Simulation summary

Calculations on MgMoN2 (P6_3/mmc) (vacancy: N) with r²SCAN, with the LDA for the positron, unrelaxed yield a nitrogen vacancy positron lifetime of 122 ps.